DFT results

According to PBEsol ΔSCF on r2SCAN geometries, the Ir_{i} defect in monoclinic HfO2 (charge -1, atom: Hf with 7 O at 2.05 to 2.37 Å and 1 Ir at 2.63 Å, 2.6 Å from the defect) (remark: such values missed their lab check, which had only other elements; the frozen core may make Hf's shifts 10 to 20% too large; less sure, as charge may have moved towards the hole) has a change in hafnium 4f binding energy from its perfect-crystal value of -0.70 eV.